HSE06 on r²SCAN geometries run on non-crystalline InGaZnO4, O atom (bonded to 1 In, 1 Ga and 2 Zn; to 1 In, 1 Ga and 1 Zn without the defect; 3.70 Å from the defect) at an O vacancy holding one H (charge +1; as H on metal; the missing O was bonded to 1 In, 1 Ga and 1 Zn; nearest metals In at 1.9 Å, Ga at 2.3 Å, Zn at 2.4 Å, In at 2.8 Å and In at 3.4 Å) (remark: such values missed their lab check; a learned potential made the glass) finished: ¹⁷O quadrupole coupling C_Q (eQV_zz/h) = 3.76 MHz